At the HSE06 level, VPd$_{2}$ (Immm, #71) ([001] axis strained uniaxially by -2.4%) shows a calculated band gap of 0.0 eV.